Computed values

Calculations on Sc2O2Se in P-3m1 with GGA-PBEsol yield a formation energy of -3.03 eV/atom.
Calculations on L21 HfCo2Ga with TPSS yield a formation energy of -0.54 eV/atom.
With r²SCAN, we obtain for In4N2PAs in I-42m a lattice constant a of 5.507 Å, a lattice constant c of 10.95 Å, a density of 5.931 g/cm³ and a mean distance to the nearest neighbour of 2.317 Å.
Calculations on SrCaAsI in R3m with r²SCAN yield a volume of 33.6 Å³/atom.